First-principles data

Task: estimate the HSE06@PBE result for a 2D slab of Bi4Sb2Te9 (C2/m) (1 layer thick).
Answer: CBM depth below vacuum 4.07 eV

Q: What does DFT-LDA give for CuPt-ordered In0.5Ga0.5Sb (R3m) (remark: doubtful)?
A: The electronic DOS in a window of about ±0.2 eV centered on the Fermi energy is 0.029 states/eV per atom.

Q: What does r2SCAN+D4 give for B6P5N (P31m)?
A: The E_f is -0.45 eV per atom.

Q: What does DFT (PBEsol) give for a (110) slab of Li3Cl2I (I4/mmm) (t_film = 5.5 Å)?
A: The CBM depth below vacuum is 1.62 eV.

Q: What does PBE+D3(BJ) give for a neutral Li interstitial in Ga5BAs6 (P3m1) (48-atom cell) (remark: doubtful)?
A: The calculated largest gap near EF is 0.250 eV.

Q: What does HSE06 hybrid DFT give for a (001) slab of α-cristobalite SiO2 (P41212) (t_film = 5.2 Å)?
A: The valence band maximum below the vacuum level is 8.99 eV.
When SiO2 (amorphous) is measured, the ionisation energy is 9.4 eV.

Task: estimate the DFT-LDA result for the (001) surface of rock-salt ScBi (Fm-3m) (11.9 Å film).
Answer: electronic DOS in a window of about ±0.2 eV centered on the Fermi energy 0.209 states/eV per atom

Task: estimate the DFT (PBE) result for CsRbCu2Hf2N4 (I-42m).
Answer: volumetric mass density 6.451 g/cm3, mean distance to the closest neighbouring atom 2.298 angstrom, a-axis length 5.369 angstrom, unit-cell parameter c 13.54 angstrom, mean interatomic distance between rubidium and its 6 nearest neighbouring atoms 3.148 angstrom and mean interatomic distance between cesium and its 6 nearest neighbouring atoms 3.198 angstrom

Task: estimate the DFT (PBE) result for a neutral Mg-on-Zn antisite (MgZn) in Mg2ZnO3 (P-3m1) (+1.2% biaxial strain in the (0001) plane (cubic {111}), 24-atom supercell).
Answer: calculated largest gap near EF 3.180 eV and calculated HOMO-LUMO gap 3.180 eV

Task: estimate the DFT (PBEsol) result for a (11-20) slab of ordered Cd0.75Zn0.25Se (P3m1) (t_film = 6.3 Å).
Answer: valence band maximum below the vacuum level 5.85 eV

Task: estimate the DFT-LDA result for a (100) slab of α-ThSi2-type LaSi2 (t_film = 8.7 Å).
Answer: calculated energy band gap 0.00 eV
Experimentally, bulk LaSi2 (tetragonal, I41/amd) has a band gap of 0 eV (a metal, no gap).

Q: What does PET-OMat-S (machine-learned potential) give for a (010) slab of Ta3CN2 (Amm2) (t_film = 9.2 Å)?
A: The specific surface energy is 2.75 J/m^2.